DFT results

gaseous MnO3⁺, triplet, rearranged, cation of: manganese trioxide
functional: ωB97X-D3(BJ)
vibrational wavenumber in the harmonic approximation (mode 1 out of 6, lowest first): 103 cm-1
vibrational wavenumber in the harmonic approximation (mode 2 out of 6, lowest first): 163 cm-1
vibrational wavenumber in the harmonic approximation (mode 3 out of 6, lowest first): 253 cm-1
vibrational wavenumber in the harmonic approximation (mode 4 out of 6, lowest first): 427 cm-1
vibrational wavenumber in the harmonic approximation (mode 5 out of 6, lowest first): 878 cm-1
vibrational wavenumber in the harmonic approximation (mode 6 out of 6, lowest first): 1400 cm-1

amorphous In-Ga-Zn oxide (In:Ga:Zn = 1:3:2), O atom (bonded to 2 Ga and 1 Zn; 2.72 Å from the defect) at an O vacancy (charge 0; the missing O was bonded to 2 In, 1 Ga and 1 Zn; nearest metals In at 1.8 Å, In at 1.9 Å, Ga at 2.2 Å, Zn at 2.5 Å and Ga at 3.6 Å)
functional: HSE06 on r²SCAN geometries
remark: such values missed their lab check; a learned potential made the glass
electric quadrupole coupling constant C_Q of the O-17 nucleus: -3.45 MHz